DFT results

kusachiite (copper bismuthate), (001) surface plane / r2SCAN meta-GGA / ionization energy 4.92 eV
wurtzite Ge0.5Si0.5 in No. 186, (10-10) surface plane / r2SCAN+rVV10 / ionization energy 4.71 eV
ReN2H in No. 160, (11-20) surface plane / r2SCAN+rVV10 / ionization energy 5.16 eV
VSbO4 in C2/c, (011) surface / r2SCAN meta-GGA / ionization energy 6.34 eV